DFT-r2SCAN predicts that RhPt$_{5}$Zn$_{6}$ [#10] has a lattice parameter a of 4.437 Å, a cell length b of 5.773 Å and a lattice parameter c of 6.690 Å.